First-principles data

formula & symmetry & case & method & remark & effective mass of electrons [m0] \\
\hline
KAg3ZrSe2S2 & Cmm2, orthorhombic & - & DFT-LDA & - & 0.26 \\
BiSeBr & P3m1, trigonal & - & sX-LDA & - & 0.32 \\
Y3LuS3O4 & Amm2 & - & GGA-PBEsol & - & 0.32 \\
Hf4Fe2PdPtSb4 & I-4, tetragonal & - & vdW-DF3-opt2 & - & 1.44 \\
BaSrCa6Se8 & Imm2, orthorhombic & - & r²SCAN & - & 0.41 \\
Sn2Ge3Se2Te3 & R3m, rhombohedral & - & r²SCAN & - & 0.25 \\
Ge4Bi3SbS4Te6 & Cm, monoclinic & - & r2SCAN+rVV10 & doubtful & 0.25 \\
GaAlSe3 & R3c, rhombohedral & - & TASK & - & 0.13 \\
CdHgZn2S4 & I-4, tetragonal & - & rMS-RPBEl & - & 0.14 \\
MgBeHg6S8 & F-43m, cubic & - & GGA-PBEsol & - & 0.06 \\
YSc2N3 & P21/m & - & HISS & doubtful & 0.27 \\
MoTe2 & P-6m2, hexagonal & isolated sheet, 1-layer-thick film & HSE & - & 0.45 \\
YLu3Zn4P4O4 & Pm & - & r²SCAN & - & 0.37 \\
RbInSeS & P2/m & - & AK13 & - & 0.57 \\
OsRuP4 & P2/m, monoclinic & - & GGA-PBEsol & - & 0.78 \\
RbKOsO2F4 & Cm & - & rSCAN & doubtful & 5.12 \\
PdTl2BrCl5 & I4mm, tetragonal & - & GGA-PBEsol & doubtful & 0.50 \\
YScIn2N4 & P21/m, monoclinic & - & r2SCAN+SOC & - & 0.18 \\
Si3GeS4 & C2, monoclinic & - & r2SCAN+D3(BJ) & doubtful & 0.26 \\
ScInAl2N4 & C2/m, monoclinic & - & HISS & - & 0.54 \\
BaSr2CaO4 & P4/mmm, tetragonal & - & SCAN+rVV10 & - & 0.53 \\
Th2NAsO & P2/m, monoclinic & - & r²SCAN & - & 0.65 \\
Cu4AlGa3Te8 & C2 & - & r²SCAN & - & 0.09 \\
NaLiMn3Te4 & Cm, monoclinic & - & SCAN & doubtful & 2.70 \\